## α-cristobalite SiO₂(101) with single silanols (one OH per surface Si) at 4.9 per nm², reaction O-H* + Fe(acac)3 → O-Fe(acac)2* + Hacac (first ligand exchange), periodic surface cell, 1.63 nm²
rev-vdW-DF2//r²SCAN+rVV10 results
remark: r2SCAN+rVV10 missed its lab check on barriers; a higher saddle may lie on the way; no saddle was found
activation barrier (from the adsorbed state): 0.61 eV
overall barrier (largest rise from any state to a later one, desorption included): 0.61 eV

## β-Si₃N₄(0001) passivated by 6.0 NH₂ and 6.0 NH per nm², etch step (*N)2(*NH)SiF + HF(g) + HF(g) → (*N)2SiF2···*NH2 + HF(g) (HF adding across the Si-N back bond (to *NH), with a second HF as the proton's relay), 1.50 nm^2 surface supercell
ωB97M-V//r²SCAN+rVV10 results
remark: r2SCAN+rVV10 missed its lab check on barriers; a higher saddle may lie on the way
activation barrier (from the adsorbed state): 1.08 eV
transition-state energy (relative to the separated reactants): -0.37 eV
reverse barrier (from the adsorbed products): 0.11 eV
overall barrier (largest rise from any state to a later one, desorption included): 1.66 eV

## Si(100)-2×1 with the dangling bond of every dimer atom saturated by one H, etch step (*Si)2(*SiH)Si• + HBr(g) → (*Si)2(*SiH)SiBr + H(g) (the dangling bond taking Br from HBr), supercell cross-section 1.18 nm²
HSE06-D3(BJ)//r²SCAN+rVV10 results
remark: this method missed its lab check on barriers; semilocal DFT tends to lower or remove radicals' barriers
activation barrier (from the adsorbed state): 0.61 eV
transition-state energy (relative to the separated reactants): 0.30 eV
reverse barrier (from the adsorbed products): 0.13 eV
overall barrier (largest rise from any state to a later one, desorption included): 0.61 eV

## bare Cu2O(111), reaction AlMe3 → AlMe2* + Me* (dissociative adsorption), slab area 1.24 nm² per cell
RPBE//r²SCAN+rVV10 results
remark: r2SCAN+rVV10 missed its lab check on barriers; the reference surface relaxed to a lower form; the saddle covers only part of the step
activation barrier (from the adsorbed state): 0.41 eV
transition-state energy (relative to the separated reactants): -0.62 eV
reverse barrier: 0.30 eV

## fully hydrogen-covered diamond(111), a single H on each outermost C, etch step (*C)2CH2 + H(g) → (*C)CH3 + *C• (H• breaking the C-C back bond; once the site has reacted with 1 H2), 0.88 nm^2 surface supercell
r²SCAN+rVV10 results
remark: this method missed its lab check on barriers; semilocal DFT tends to lower or remove radicals' barriers
activation barrier (from the adsorbed state): 0.99 eV
transition-state energy (relative to the separated reactants): 0.84 eV
overall barrier (largest rise from any state to a later one): 0.99 eV

## H-covered Ge(111), reaction GeH4(g) + H* → GeH3* + H2(g) (exchange with a surface group; the molecule's Ge atom gives one of its own H atoms to the leaving group, and takes the surface's) at a surface Ge atom, 1.25 nm² cell
r²SCAN+rVV10 results
remark: not checked against measurements
activation barrier (from the adsorbed state): 2.07 eV
transition-state energy (relative to the separated reactants): 1.95 eV
reverse barrier (from the adsorbed products): 2.40 eV
overall barrier (largest rise from any state to a later one, desorption included): 2.07 eV

## H-terminated InN(0001) apart from the reaction site, reaction CH3* + H* → CH4(g) (recombinative desorption) at two neighbouring top atoms (In-CH3 and In-H), H adatoms at 0.75 per surface atom, 1.30 nm² cell
HSE06-D3(BJ)//r²SCAN+rVV10 results
remark: r2SCAN+rVV10 missed its lab check on barriers
activation barrier: 1.93 eV

## hydroxylated α-Al2O3(0001), with 15.3 bridging OH per nm², reaction O-H* + (O)2SiHCl* → (O)3SiH* + HCl (later ligand exchange; following O-H* + SiHCl3 → O-SiHCl2* + HCl and then O-H* + O-SiHCl2* → (O)2SiHCl* + HCl; the grafted Si is bonded to two O of the surface), 1.37 nm² cell
ωB97M-V//r²SCAN+rVV10 results
remark: r2SCAN+rVV10 missed its lab check on barriers; the saddle covers only part of the step
activation barrier (largest rise from a minimum to a saddle): 0.79 eV
overall barrier (largest rise from any state to a later one, desorption included): 0.88 eV

## hydroxylated m-HfO₂(1̄11) slab carrying 2.3 terminal OH, 2.3 bridging OH and 2.3 H₂O per square nanometre, reaction O-H* + WF6 → O-WF5* + HF (first ligand exchange), slab area 1.31 nm² per cell
RPBE//r²SCAN+rVV10 results
remark: r2SCAN+rVV10 missed its lab check on barriers; a higher saddle may lie on the way
activation barrier (from the adsorbed state): 0.82 eV
transition-state energy (relative to the separated reactants): 0.72 eV

## clean GaAs(110) with its in-plane lattice constants changed by +1.5%, reaction PH3(g) → PH2* + H* (dissociative adsorption; PH2 goes to the Ga atom and H to the As atom) at two bonded surface atoms (bare Ga and bare As), periodic surface cell, 1.39 nm²
rev-vdW-DF2//r²SCAN+rVV10 results
remark: r2SCAN+rVV10 missed its lab check on barriers
activation barrier (from the adsorbed state): 1.31 eV
transition-state energy (relative to the separated reactants): 0.64 eV
reverse barrier: 1.09 eV

## amorphous Si:H at 10 at.% H concentration (cell composition H₁₂Si₁₀₈), reaction Si-H + HBr → Si-Br + H2 of one molecule with one Si-H bond, one 1.5-Å bond chosen because its product lies low, the Si under attack bonded to 1 H and 3 Si, the departing H to 1 Si
r²SCAN on r²SCAN+rVV10 geometries results
remark: barely checked against measurements; a learned potential made the glass; probably about 0.2 eV too low, to judge by coupled cluster on molecules
activation barrier (from the molecule's lowest state beside the bond): 0.69 eV

## (1̄11) face of β-ZrF₄, ligand transfer F* + SiCl2(CH3)2 → Cl* + SiFCl(CH3)2, which hands Cl to a top Zr atom (originally bonded to 6 F), 1.80 nm^2 surface supercell
r²SCAN+rVV10 results
remark: this method missed its lab check on barriers; the barrier may be largely the molecule's release from another site
activation barrier (from the adsorbed state): 1.01 eV
transition-state energy (relative to the separated reactants): 0.31 eV
reverse barrier (from the adsorbed products): 1.04 eV
overall barrier (largest rise from any state to a later one, desorption included): 1.01 eV

## hydroxylated β-Ga₂O₃ substrate, (010) face, OH site density 5.8 nm^-2 (terminal) and 5.8 nm^-2 (bridging), reaction OH* + H2S → SH* + H2O (surface group's replacement), periodic surface cell, 1.37 nm²
RPBE//r²SCAN+rVV10 results
remark: not checked against measurements; the barrier may be largely the molecule's release from another site
activation barrier (from the adsorbed state): 0.35 eV
transition-state energy (relative to the separated reactants): 0.47 eV
reverse barrier (from the adsorbed products): 0.35 eV
overall barrier (largest rise from any state to a later one, desorption included): 0.47 eV

## GaF₃ (011̄2) facet at its site of sixfold coordination, ligand transfer F* + TiCl4 → Cl* + TiFCl3, which hands Cl to a top Ga atom (originally bonded to 6 F), 2.01 nm^2 surface supercell
RPBE//r²SCAN+rVV10 results
remark: r2SCAN+rVV10 missed its lab check on barriers; a higher saddle may lie on the way; the saddle covers only part of the step; the saddle may be that of another motion
activation barrier (from the adsorbed state): 0.43 eV
transition-state energy (relative to the separated reactants): 0.65 eV
reverse barrier (from the adsorbed products): 0.33 eV

## clean (110)-oriented AlSb surface, reaction H2O(g) → OH* + H* (dissociative adsorption; OH goes to the Al atom and H to the Sb atom) at two bonded surface atoms (bare Al and bare Sb), periodic surface cell, 1.61 nm²
rev-vdW-DF2//r²SCAN+rVV10 results
remark: r2SCAN+rVV10 missed its lab check on barriers
activation barrier (from the adsorbed state): 1.02 eV
transition-state energy (relative to the separated reactants): -0.05 eV
reverse barrier: 0.81 eV

## GaN(0001), with OH on three in four of the top Ga atoms and H₂O on the rest, reaction O-H* + ZnEt2 → O-ZnEt* + C2H6 (first ligand exchange), periodic surface cell, 1.05 nm²
r²SCAN+rVV10 results
remark: this method missed its lab check on barriers; a higher saddle may lie on the way; other bonds change too; the polar slab has an unscreened field; the saddle covers only a later part of the step
activation barrier (from the start of the path): 0.06 eV
transition-state energy (relative to the separated reactants): -2.45 eV
overall barrier (largest rise from any state to a later one, desorption included): 0.24 eV

## otherwise clean AlN(112̄0) surface, reaction NH3(g) + C2H5* → NH2* + C2H6(g) (exchange with a surface group; the molecule's H atom bonds to the surface group's C atom, and the rest of the molecule stays on the surface) at a surface Al atom, one N neighbour carrying H, 1.07 nm² slab cell
HSE06-D3(BJ)//r²SCAN+rVV10 results
remark: not checked against measurements
activation barrier (from the adsorbed state): 1.47 eV
transition-state energy (relative to the separated reactants): -0.31 eV

## amorphous InGaZnO₄ with 6.9 OH groups per square nanometer, reaction O-H* + O-Ta(NtBu)(NEt2)2* → (O)2Ta(NtBu)(NEt2)* + HNEt2 (later ligand exchange; following O-H* + Ta(NtBu)(NEt2)3 → O-Ta(NtBu)(NEt2)2* + HNEt2; the grafted Ta is bonded to two O of the surface), periodic surface cell, 1.16 nm²
r²SCAN+rVV10 results
remark: this method missed its lab check on barriers; a higher saddle may lie on the way; a lower path may exist; one patch of a glass that a learned potential made
activation barrier: 0.95 eV
reverse barrier (from the adsorbed products): 0.15 eV
overall barrier (largest rise from any state to a later one, desorption included): 1.32 eV

## bare hexagonal La2O3(0001), ligand transfer O* + Hacac → O-H* + acac*, which hands acac to a top La atom (originally bonded to 6 O), 1.20 nm² cell
r²SCAN+rVV10 results
remark: not checked against measurements
activation barrier (from the adsorbed state): 0.04 eV
transition-state energy (relative to the separated reactants): -1.05 eV
reverse barrier: 0.80 eV
overall barrier (largest rise from any state to a later one): 0.04 eV

## otherwise clean GaSb(110) surface, reaction PHC(CH3)3* → PH* + H* + CH2C(CH3)2(g) (β-hydride elimination; the group's β H atom goes to a surface Sb atom that is three or more bonds from its site) at two bonded surface atoms (Ga-PHC(CH3)3 and Sb-H), periodic surface cell, 1.58 nm²
HSE06-D3(BJ)//r²SCAN+rVV10 results
remark: not checked against measurements; a lower path may exist
activation barrier (from the start of the path): 2.99 eV
reverse barrier (from the adsorbed products): 0.13 eV
overall barrier (largest rise from any state to a later one, desorption included): 3.28 eV

## amorphous Nb2O5, reaction Nb-O + NH3 → Nb-NH2 + H-O of one molecule with one Nb-O bond, at the bond with the lowest transition state found
r²SCAN on r²SCAN+rVV10 geometries results
remark: barely checked against measurements; a learned potential made the glass; probably about 0.2 eV too low, to judge by coupled cluster on molecules; the search is unsure in glasses with a metal
activation barrier (from the molecule's lowest state beside the bond): 1.20 eV

## clean Cu(111), reaction TaCl5 → TaCl4* + Cl* (dissociative adsorption), periodic surface cell, 0.88 nm²
rev-vdW-DF2//r²SCAN+rVV10 results
remark: r2SCAN+rVV10 missed its lab check on barriers
activation barrier (from the adsorbed state): 0.23 eV
transition-state energy (relative to the separated reactants): -0.76 eV
reverse barrier: 0.36 eV
overall barrier (largest rise from any state to a later one): 0.23 eV

## bare wurtzite ZnO(10-10), etch step (*Br)2(*O)2(*OH)Zn → the surface without it + ZnBr2(g) (ZnBr2 leaving; once the site has reacted with 2 HBr), 1.34 nm² cell
HSE06-D3(BJ)//r²SCAN+rVV10 results
remark: not checked against measurements; it's only for a move to another site; the saddle may be that of another motion
activation barrier: 1.52 eV
reverse barrier (from the adsorbed products): 1.36 eV
overall barrier (largest rise from any state to a later one, desorption included): 3.21 eV

## amorphous AlOF (a-AlOF), ligand transfer F* + In(CH3)3 → CH3* + InF(CH3)2, which hands CH3 to a top Al atom (originally bonded to 4 F and 2 O), 1.39 nm^2 surface supercell
HSE06-D3(BJ)//r²SCAN+rVV10 results
remark: r2SCAN+rVV10 missed its lab check on barriers; a lower path may exist; no saddle was found; one site of one small amorphous model; the barrier may be largely the molecule's release from another site; the starting site has a lower form
activation barrier (from the adsorbed state): 2.44 eV